ZrVSe4 (space group C2/m, monoclinic) / DFT-HSE06 / average DOS within approximately ±0.2 eV of the Fermi level 0.276 states/eV per atom / spin polarisation in the vicinity of the Fermi level 52.18 % / maximum site-projected spin moment 1.663 μ_B
Ba4La2AlInO2 (space group I4/mmm) / HISS / average DOS within approximately ±0.2 eV of the Fermi level 0.543 states/eV per atom
Au2CuSn (space group Pm, monoclinic) / HLE17 / average DOS within approximately ±0.2 eV of the Fermi level 0.316 states/eV per atom
Ta2Pb (space group I4/mmm, tetragonal), (110) in-plane biaxial strain of -2.4% / DFT-HSE06 / average DOS within approximately ±0.2 eV of the Fermi level 0.274 states/eV per atom / mean magnitude of the group velocity on the Fermi surface 6.254 10⁵ m/s / strain energy 25.75 meV atom⁻¹ / avg. in-plane stress (+ = tension) -9.418 GPa
GeSSe (space group P3m1, trigonal) / rSCAN / average DOS within approximately ±0.2 eV of the Fermi level 0.086 states/eV per atom
Mg3Hf2Ru (space group P4/mmm, tetragonal) / TM / average DOS within approximately ±0.2 eV of the Fermi level 0.867 states/eV per atom
AuInSn (space group P63mc, hexagonal) / DFT-r2SCAN / average DOS within approximately ±0.2 eV of the Fermi level 0.438 states/eV per atom / direction-averaged Drude plasma frequency 7.079 eV / intraband plasma energy for polarisation parallel to the basal plane 7.387 eV / unscreened plasma frequency along c 6.419 eV / direction-averaged resistivity scaling figure of merit (ρ0λ) 10.46 10⁻¹⁶ Ω m² / in-plane ρλ product 9.900 10⁻¹⁶ Ω m²
Sc2PtCuAl4 (space group Amm2, orthorhombic) / DFT-PBEsol / average DOS within approximately ±0.2 eV of the Fermi level 0.301 states/eV per atom / Hill-averaged shear modulus GH 68.97 GPa / modulus of elasticity (Hill average) 172.4 GPa / isotropic Poisson ratio (VRH) 0.250 / polycrystalline P-wave velocity 6.012 km/s / vt (polycrystal) 3.470 km/s
orthorhombic Cu2GeSe3 (space group Imm2, orthorhombic) / mBEEF / average DOS within approximately ±0.2 eV of the Fermi level 0.120 states/eV per atom
Rh2Cu3 (space group R-3m, rhombohedral) / LAK / average DOS within approximately ±0.2 eV of the Fermi level 0.838 states/eV per atom / spin polarisation in the vicinity of the Fermi level -68.73 % / maximum site-projected spin moment 1.083 μ_B
Ru3CN2 (space group Amm2, orthorhombic) / DFT-HSE06 / average DOS within approximately ±0.2 eV of the Fermi level 0.359 states/eV per atom
HfNiCuIn (space group F-43m, cubic), -3% (001) biaxial strain, out-of-plane dimension fixed / HISS+SOC / average DOS within approximately ±0.2 eV of the Fermi level 0.257 states/eV per atom / mean magnitude of the group velocity on the Fermi surface 6.152 10⁵ m/s / strain energy 30.97 meV atom⁻¹ / avg. in-plane stress (+ = tension) -11.47 GPa
Zr4CuAg (space group P4/mmm, tetragonal) / DFT-r2SCAN / average DOS within approximately ±0.2 eV of the Fermi level 0.600 states/eV per atom / direction-averaged Drude plasma frequency 3.141 eV / intraband plasma energy for polarisation parallel to the basal plane 3.292 eV / unscreened plasma frequency along c 2.813 eV / direction-averaged resistivity scaling figure of merit (ρ0λ) 20.54 10⁻¹⁶ Ω m² / in-plane ρλ product 17.64 10⁻¹⁶ Ω m²
β-Ta2N / DFT (LDA) / average DOS within approximately ±0.2 eV of the Fermi level 0.339 states/eV per atom
LuIr2Al3 (space group P6/mmm) / DFT-r2SCAN / average DOS within approximately ±0.2 eV of the Fermi level 0.510 states/eV per atom / direction-averaged Drude plasma frequency 5.301 eV / intraband plasma energy for polarisation parallel to the basal plane 4.139 eV / unscreened plasma frequency along c 7.075 eV / direction-averaged resistivity scaling figure of merit (ρ0λ) 11.75 10⁻¹⁶ Ω m² / in-plane ρλ product 14.83 10⁻¹⁶ Ω m²
MgYCuZn (space group F-43m, cubic), cell parameters taken from MgScCuZn / vdW-DF3-opt1 / average DOS within approximately ±0.2 eV of the Fermi level 0.463 states/eV per atom / mean magnitude of the group velocity on the Fermi surface 5.299 10⁵ m/s
HfB (space group Cmcm, orthorhombic) / WC / average DOS within approximately ±0.2 eV of the Fermi level 0.545 states/eV per atom / mean magnitude of the group velocity on the Fermi surface 4.178 10⁵ m/s
Mo2Co3Ag (space group P-6m2, hexagonal) / AM05 / average DOS within approximately ±0.2 eV of the Fermi level 1.051 states/eV per atom / spin polarisation in the vicinity of the Fermi level -8.55 % / maximum site-projected spin moment 0.910 μ_B
RhHf (space group Pm-3m, cubic) / r2SCAN+SOC / average DOS within approximately ±0.2 eV of the Fermi level 0.869 states/eV per atom
ordered Sn0.5Ge0.5 (space group R-3m, rhombohedral), +2% (0001) biaxial strain, out-of-plane dimension fixed / DFT-HSE06 / average DOS within approximately ±0.2 eV of the Fermi level 0.096 states/eV per atom
Ca6InGaO2 (space group Fm-3m, cubic), at p = 4 GPa / PBEsol+D3(BJ) / average DOS within approximately ±0.2 eV of the Fermi level 0.750 states/eV per atom
RhSn2 (space group I4/mcm, tetragonal) / DFT-r2SCAN / average DOS within approximately ±0.2 eV of the Fermi level 0.379 states/eV per atom
HfNb2MoO6 (space group R3, rhombohedral), cell parameters taken from HfV2MoO6 / DFT-PBEsol (remark: doubtful: the cells may be in different spin or electronic states, so their differences needn't come from the stated change) / average DOS within approximately ±0.2 eV of the Fermi level 0.652 states/eV per atom
SrRh2Sn2 (space group I4/mmm, tetragonal) / DFT (LDA) / average DOS within approximately ±0.2 eV of the Fermi level 0.425 states/eV per atom